First-principles data

Calculations on a Ga substitutional on Sn (Ga$_{Sn}$) in hexagonal Ti$_3$Sn (1 in 6) with r²SCAN yield a substitution energy of -0.03 eV.